Computed values

TM gives a neutral Cr vacancy in TiCrIr6 (space group P4/mmm) (32-atom cell) a D(E) averaged from about 0.4 eV below to about 0.4 eV above EF of 0.831 states/eV per atom, a spin polarisation near the Fermi level of 12.50 %, a net spin magnetic moment per cell of 1.434 μB and a max. atomic spin moment ms of 1.096 μB. LDA predicts that CuZnBi (space group F-43m) has a D(E) averaged from about 0.2 eV below to about 0.2 eV above EF of 0.342 states/eV per atom and a Fermi-surface average of vF of 10.44 10⁵ m/s.